* reaction Sc(N(CH3)2)3(g) + 1/2 Si2H6(g) → ScSi(s) + 3 CH3NCH2(g) + 3 H2(g): rev-vdW-DF2 (remark: this method missed its lab check, putting depositions too far uphill) electronic reaction energy 2.55 eV, reaction free energy with each gas at 1 bar (200 °C) -0.73 eV, reaction free energy with each gas at 1 bar (300 °C) -1.30 eV, reaction free energy with each gas at 1 bar (400 °C) -1.88 eV